Calculated properties

NaSrPb3B3N6 (space group R-3m, no. 166) was studied in r²SCAN (remark: doubtful: the cell and its end members may not have kept one structure), where its mixing enthalpy with respect to Im-3m NaSr4B3N6 and Im-3m NaPb4B3N6 equals -6.560 meV per atom.